First-principles data

rhombohedral Fe<sub>6</sub>MnCo<sub>2</sub> (space group R-3) | vdW-DF2 (remark: doubtful: it includes the strain energy of another functional's geometry) | mixing energy relative to Fe<sub>2</sub>Co and Fe<sub>2</sub>Mn in the P-3m1 structure 4.538 meV/atom